sylvite (KCl), P = 4 GPa by r²SCAN -> T_m 1297 K; vs experimental value: KCl (rock-salt, Fm-3m) at ambient pressure: melting point = 770 °C